Calculated properties

r²SCAN+rVV10 run on Si(111), with one CH3 on each top Si atom, etch step (*Si)3Si(CH3) + HCl(g) → (*Si)3SiCl + CH4(g) (HCl replacing CH3), 1.15 nm² cell (remark: so low a frequency is only rough) finished: lower bound on the transition state's imaginary frequency = 96 cm-1
r²SCAN+rVV10 run on α-cristobalite SiO2(101) with 4.9 single silanols per nm², reaction O-Pd(acac)* + HCOOH → O-Pd(O2CH)* + Hacac (co-reactant's ligand exchange; following O-H* + Pd(acac)2 → O-Pd(acac)* + Hacac; the grafted Pd is bonded to one O and one OH of the surface), 1.63 nm² cell (remark: so low a frequency is only rough) finished: lower bound on the transition state's imaginary frequency = 115 cm-1